| compound | system | functional | remark | result |
|---|---|---|---|---|
| *NH3 → *NH2 + *H on NH*-precovered Mo(110), 12.5 NH* nm⁻² | supercell area of 1.12 nm² | optB88-vdW//rev-vdW-DF2 | not checked against measurements | reaction energy (each species adsorbed separately) -0.41 eV |
| clean Ru(0001) | reaction Ru(tmm)(CO)3 → C7H5O3Ru* + H* (by C-H scission; Ru(tmm)(CO)3 = tricarbonyl(trimethylenemethane)ruthenium) at a full inhibitor layer of trimethylamine (bound by NMe3 → C3H8N* + ½ H2; 3.2 per nm²), less one molecule per cell,, surface cell area 1.57 nm² | rev-vdW-DF2//r²SCAN+rVV10 | not checked against measurements; other bonds change too; the top may be a constrained point on the way into the layer | transition-state energy (relative to the separated reactants) -0.22 eV; shift of the transition-state energy by the inhibitor (inhibited less uninhibited surface, each at its best site) 2.82 eV |
| intermediate of the gas-phase ligand exchange Ru(Me-amd)2(CO)2 + AlH3 → RuH(Me-amd)(CO)2 + AlH2(Me-amd) | singlet, with both the old and the new bonds; Me-amd: N,N'-dimethylacetamidinate | ωB97X-D3(BJ) | - | Al-N distance (bond that the reaction forms) 1.89 Å; Al-N Mayer bond order (bond that the reaction forms) 0.78 |
| amorphous Al2O3 with 7.2 F per nm² | F atom (bonded to Al of the surface) of intact adsorbed NF3, coverage 0.90 per nm² | r²SCAN ΔSCF on r²SCAN+rVV10 geometries | not checked against measurements; one small patch, and a learned potential made the glass; the surface is metastable, as it has a lower form; partly dissociated, with a bond stretched by over 18%; at best metastable, as a reacted form is lower | initial-state part of the F 1s shift (relative to F bonded to N in gaseous NF3) 0.48 eV |
| CO adsorbed on Si-terminated TaSi2(10-12) | - | RPBE//rev-vdW-DF2 | the same calculation in rev-vdW-DF2 missed its lab check on binding energies | harmonic free energy of adsorption at 10 Pa (200 °C) 0.11 eV; harmonic free energy of adsorption at 10 Pa (300 °C) 0.34 eV; harmonic free energy of adsorption at 10 Pa (400 °C) 0.57 eV |
| amorphous InGaZnO4 of low density (4.75 g/cm³) | Zn atom (bonded to 3 O; 2.95 Å from the defect) at interstitial H (charge -1; as a hydroxyl; nearest metals In at 2.7 Å, In at 2.8 Å, In at 2.8 Å, Ga at 2.8 Å and Ga at 2.9 Å) | HSE06 on r²SCAN geometries | such values missed their lab check; a learned potential made the glass; it may ionize in a larger cell; metals trap two of the electrons, and in HSE06 such forms are almost never as stable as charge +1; includes a lasting rearrangement of the glass | quadrupole coupling C_Q of ⁶⁷Zn 49.7 MHz |
| missing oxygen atom near the interface of o-Hf0.5Zr0.5O2(100) on a-SiO2 | at a depth of 4.6 Å in amorphous SiO2 from interface 2, 2-fold coordinated by Si | HSE06 | one site in one model | net spin moment (charge state +2) 0.00 μB; shortest distance across the vacancy, Si-Si (charge state +2) 5.26 Å |
| amorphous Ga-Zn oxide (Ga:Zn = 5:1) | Ga atom (bonded to 4 O; 3.92 Å from the defect) at an O vacancy holding one H (charge +1; as H on metal; the missing O was bonded to 3 Ga; nearest metals Ga at 1.8 Å, Ga at 2.2 Å, Ga at 2.4 Å, Ga at 3.3 Å and Ga at 3.5 Å) | r²SCAN | not checked against measurements; a learned potential made the glass; without the cell's charged background, about 0.2 eV higher per unit of positive charge; with the core hole its sign may differ | initial-state Ga 1s binding-energy shift (relative to its element's mean in the defect-free film) 0.26 eV; initial-state Ga 1s binding-energy shift (relative to the same atom without the defect) -0.03 eV |
| GaN:Mg,Ti (16.7 and 16.7 cat%, respectively), layered hexagonal structure with the layers fixed flat | fully relaxed, single Ga32Mg8Ti8N48 SQS | HSE06 on r²SCAN+rVV10 geometries | not checked against measurements | highest filled level relative to the wurtzite phase's (aligned at the anions) 0.33 eV; lowest empty level relative to the wurtzite phase's (aligned at the anions) -0.34 eV |
| acid hydrolysis of the Si–N bond in the SiCN cluster model Si(CH3)(NH2)2-NHSiH3 by aqueous H3O⁺ | 3 additional explicit water molecules, 1 M etchant, associative mechanism | ωB97M-V/SMD//B3LYP-D4 | this method missed its lab check | Gibbs energy of the reactant complex relative to the separated reactants (25 °C) -20.2 kJ/mol; Gibbs energy of the first transition state relative to the separated reactants (Si-O forms, 25 °C) -6.3 kJ/mol; Gibbs energy of the first intermediate relative to the separated reactants (adduct, 25 °C) -18.5 kJ/mol; Gibbs energy of the second intermediate relative to the separated reactants (adduct, 25 °C) -5.2 kJ/mol; Gibbs energy of the third transition state relative to the separated reactants (H transfer, 25 °C) 7.5 kJ/mol; Gibbs energy of the third intermediate relative to the separated reactants (adduct, 25 °C) -47.3 kJ/mol |
| the reaction Al(N(CH3)2)2F* → Al(N(CH3)2)F* + N(CH3)2* on Al-terminated Al3Ta(110) | - | harmonic transition-state theory on r²SCAN+rVV10//rev-vdW-DF2 | the same calculation in rev-vdW-DF2 missed its lab check on barriers | log10 of the forward rate constant in s⁻¹ (200 °C) 2.0; log10 of the forward rate constant in s⁻¹ (300 °C) 4.0; log10 of the forward rate constant in s⁻¹ (400 °C) 5.4; log10 of the backward rate constant in s⁻¹ (300 °C, per site at unit coverages) 7.9; log10 of the reaction probability per collision from the gas (300 °C) 0.0 |
| amorphous TiO2 with 4.1 OH per nm², carrying the product of Mo(CO)6 → Mo(CO)5* + CO | reaction Mo(CO)5* + H2 → Mo(CO)4(H2)* + CO, 1.46 nm² cell | r²SCAN+rVV10 | one patch of a glass that a learned potential made | length of the new Mo-H bond in the product 2.05 Å |